DFT results

Calculations on monoclinic Ge2S4F (space group P2_1/c) with r²SCAN+rVV10 yield a magnetization M of 0.00 μB/atom.

With r²SCAN, we obtain for NaMnSe2 (space group Fd-3m) a magnetization M of 1.00 μB/atom.

Calculations on Ti11SnN11 (space group P4/mmm) with r²SCAN yield a magnetization M of 0.00 μB/atom.

Calculations on trigonal Mn6W2O9 (space group P-31m) with r²SCAN+U yield a magnetization M of 0.00 μB/atom.

Calculations on GaMoO3 (space group R-3) with HSE yield a magnetization M of 0.60 μB/atom.

With r²SCAN+U, we obtain for Fe3GaO6 (space group Pna21) a magnetization M of 0.00 μB/atom.

Calculations on orthorhombic MgGeAs2 (magnesium germanium arsenide) (space group Pna2_1) with r²SCAN+rVV10 yield a magnetization M of 0.00 μB/atom.

With r²SCAN+rVV10, we obtain for triclinic Ti2CN4 (space group P1) a magnetization M of 0.00 μB/atom.

Calculations on hexagonal Re2FeB (space group P6_3/mmc) with r²SCAN yield a magnetization M of 0.00 μB/atom.

With r²SCAN, we obtain for Sr3RuO5 (space group Pcca) (remark: the magnetic order is undecided) a magnetization M of 0.22 μB/atom.

With r²SCAN+rVV10, we obtain for Co3Mn4SiO13(OH)3 (space group P1) a magnetization M of 0.00 μB/atom.

With r²SCAN, we obtain for cubic Be4Ge5As6Po (space group F-43m) a magnetization M of 0.00 μB/atom.

With r²SCAN, we obtain for tetragonal BaMn3NiAs3 (space group P4/nmm) a magnetization M of 0.00 μB/atom.

With r²SCAN+U+rVV10, we obtain for monoclinic VN2O7 (space group P2_1/c) a magnetization M of 0.00 μB/atom.

Calculations on tetragonal FeCoAl4 (space group P4/mmm) with r²SCAN yield a magnetization M of 0.26 μB/atom.

With r²SCAN+rVV10, we obtain for beta-tin a magnetization M of 0.00 μB/atom.